DFT results

compound  symmetry  system  method  result
quartz (SiO2)  #154  (P_Si–Vac_Si) defect complex, q = 0, S = 1/2, approximately C1 symmetry  DD-PBE0 on HSE06 geometries  total spin population on the O atoms 1.00 electrons; total spin population on the P atoms 0.00 electrons; total spin population on the Si atoms 0.00 electrons
wurtzite ZnO  #186  Vac_Zn, q = +1, S = 3/2, approximately C_3v symmetry  r2SCAN on HSE06 geometries  total spin population on the O atoms 2.75 electrons; total spin population on the Zn atoms 0.25 electrons